Simulation summary

* wurtzite-structure Al0.75Sc0.25N with 6.25% cation-site occupancy by hafnium and 2.08% charge-compensating metal-site vacancies, (0001) film at +1% biaxial strain, one quasi-random Al32Sc12Hf3N48 cell, lowest unconstrained path found for polarization reversal in 48 formula units: HSE06 on r²SCAN+rVV10 geometries (remark: not checked against measurements) switching barrier 40.5 meV per formula unit